DFT results

Calculations on Y₂MgP (R3̄m, rhombohedral) with r2SCAN+rVV10 yield a V/N of 27.2 A^3/atom.
Calculations on KNaNpCl₆ (P3̄1c, trigonal) with r2SCAN+U yield a magnetic moment on the neptunium atom of 2.88 μ_B.
Calculations on ZnCr₂Te₄ (Fd3̄m, cubic) with r2SCAN+rVV10 yield a μ_0M_s of 0.38 T and a DOS spin polarization at EF of 63 %.
Calculations on La₈PTe₄S₃ (R3̄m, rhombohedral) with r2SCAN+rVV10 yield a D(EF) of 0.35 per eV per atom.